## Zr3TiN4 (space group Cmmm, orthorhombic), neutral N vacancy (next to 2 Ti and 4 Zr), 32-atom cell
LDA results
average DOS within approximately ±0.4 eV of the Fermi level: 0.368 states/eV per atom

## LiZrSe2, (11-20) slab, about 11 Å thick, with S for the outermost Se
HSE results
vacuum work function: 3.9 eV

## FeSO4F (space group C2/c), Mn substituting for Fe, 1 in 4
DD-RSH-CAM results
remark: not the ground state
calculated maximum bandgap in the neighbourhood of the Fermi energy: 5.061 eV
calculated gap between the highest occupied and lowest unoccupied levels: 5.061 eV
net μ_spin per cell: 19 μ_B
largest atomic spin magnetic moment: 4.532 μ_B

## Ag3Sc2AlO6 (space group C2/m, monoclinic)
r²SCAN results
mass density: 5.780 g/cm^3
average nearest-neighbor distance: 2.000 angstrom
unit-cell edge length a: 5.374 angstrom
b: 9.311 angstrom
unit-cell parameter c: 6.418 angstrom
∠(a, c) of the conventional cell: 106.3 degrees

## ZrMoSe3Te (space group P3m1, trigonal), Cl substitutional on Se (site 2 of 3), 1 in 12
PET-OMAD-S (machine-learned potential) results
remark: doubtful: it includes the strain energy of another functional's geometry
substitutional energy: 0.6 eV

## RhMnSe4 (space group P-1, triclinic)
rev-vdW-DF2 results
average DOS within approximately ±0.4 eV of the Fermi level: 0.523 states/eV per atom
spin polarization near EF: -2.67 %
largest atomic spin magnetic moment: 2.860 μ_B

## HfFe5B2 (space group Immm, orthorhombic)
r²SCAN results
unit-cell edge length a: 3.186 angstrom
b: 6.573 angstrom
unit-cell parameter c: 8.436 angstrom

## Cu2FeAlO4 (space group P-3m1), (11-20) surface, 5.6 Å film
HSE results
remark: doubtful: it includes the strain energy of another functional's geometry
γ_surf: 1.0 J m⁻²

## Cd3SnS4 (space group P4/mmm, tetragonal), P substitutional on S (next to 5 Cd and 1 Sn), 1 in 16
LDA results
remark: doubtful: it includes the strain energy of another functional's geometry
substitutional energy: 1.4 eV

## BaYPt2(110) (space group P4/mmm, tetragonal), 7.5 Å film
r²SCAN results
vacuum work function: 2.6 eV

## Ga5Al2Sb7 (space group I-4m2, tetragonal), Ge substitutional on Sb (site 4 of 4), 1 in 14
HSE results
substitutional energy: 1.0 eV

## NbCr6Sn5Ge (space group P-6m2, hexagonal)
MACE-MPA-0 (machine-learned potential) results
formation energy per atom: 0.2 eV per atom

## Y2Ir4CuP3 (space group P-4m2, tetragonal), neutral Y vacancy, 40-atom cell
r2SCAN+SOC results
average DOS within approximately ±0.4 eV of the Fermi level: 0.316 states/eV per atom

## Ag3PTe2S2 (space group Pc)
PET-OMat-S (machine-learned potential) results
polycrystalline shear modulus in the Voigt-Reuss-Hill approximation: 10.95 GPa
modulus of elasticity (Hill average): 28.88 GPa
max. Γ phonon freq. (computed cell): 504.5 1/cm
Poisson's ratio from the Hill-averaged bulk and shear moduli: 0.319
isotropic aggregate VP: 2.837 km/s
transverse acoustic velocity vT in polycrystalline form: 1.464 km/s

## Fe2IrAl3(110) (space group P4/mmm, tetragonal), 4.1 Å film
PBEsol+SOC results
largest atomic spin magnetic moment: 2.161 μ_B
max. abs. orbital moment on a single atom: 0.063 μ_B

## Mg2GaSbN4 (space group Pmn21, orthorhombic), Na substitutional on Mg, 1 in 8
EV93 results
calculated maximum bandgap in the neighbourhood of the Fermi energy: 1.445 eV
calculated gap between the highest occupied and lowest unoccupied levels: 0.073 eV

## FeIr2Rh (space group I-4m2), (100) surface, 5.6 Å film
r²SCAN results
vacuum work function: 5.0 eV

## UCu2Ge2 (space group I4/mmm, tetragonal)
r²SCAN results
average DOS within approximately ±0.2 eV of the Fermi level: 0.463 states/eV per atom
spin polarization near EF: 57.21 %
largest atomic spin magnetic moment: 2.502 μ_B
measured: ordered moment = 1.6 μB (ThCr2Si2 type, for U)

## La2Ni3Pd4 (space group Fmmm, orthorhombic)
HSE12s results
volume per atom: 17 Å3/atom

## SrCa3Sn4O12 (space group Pm, monoclinic), In substitutional on Sn (site 2 of 2), 1 in 8
TPSS results
net μ_spin per cell: 1 μ_B
largest atomic spin magnetic moment: 0.134 μ_B

## LiO (lithium peroxide) (space group P-6m2, hexagonal), (11-20) face, 7.8 Å film
GGA-PBEsol results
IP: 3.8 eV

## Sn5SiN8 (space group Pm, monoclinic)
PBEsol+D3(BJ) results
remark: doubtful
hole conductivity effective mass (directional harmonic mean): 1.876 m_e

## Mn3Ru3ZnP4 (space group P-6m2, hexagonal), Se substitutional on P (9-fold site), 1 in 12
MACE-MPA-0 (machine-learned potential) results
substitutional energy: 2.2 eV

## NbCrP(10-10) (space group P-62m, hexagonal), 5.5 Å film
HSE03 results
average DOS within approximately ±0.2 eV of the Fermi level: 0.428 states/eV per atom
spin polarization near EF: 16.02 %
largest atomic spin magnetic moment: 2.921 μ_B